Simulation summary

According to DFT-PBE, cesium strontium bromide (CsSrBr3) (P1) (P = 1 GPa) has a volume of 41.5 Å³ per atom.
At the DFT-PBEsol level, Al2B4N3P3 (Cm) shows a volume of 10.4 Å³ per atom.
At the DFT-PBE level, Ta4NbC5 (I4/mmm) shows a volume of 11.2 Å³ per atom.
According to DFT-PBE, AuCuAl2O4 (P-6m2) has a volume of 10.9 Å³ per atom.
According to DFT-PBEsol, V2AlC MAX phase (P63/mmc) has a volume of 11.7 Å³ per atom.
According to DFT-PBE, In3AlN4 (Pmm2) has a volume of 14.6 Å³ per atom.
At the DFT (r2SCAN) level, HfCu2Al (P4mm) shows a volume of 14.8 Å³ per atom.
According to PET-OMAD-S (machine-learned potential), titanyl fluoride (TiOF2) (P4/mmm) has a volume of 13.9 Å³ per atom.